First-principles data

compound & symmetry & case & method & atomic volume [Å3/atom] \\
\hline
Mg₃ZnS₄ & C2/m & -1.2% (010) biaxial strain & PET-OMat-S (machine-learned potential) & 17 \\